Computed values

At the BEEF-vdW level, Ag4Au5Pd (P2/m) shows a theoretical VBM–CBM gap of 0.0 eV.
According to PET-MAD-S 1.6 (machine-learned potential), HgPb2S2Te (Cm) has an average volume per atom of 30 Å^3/atom.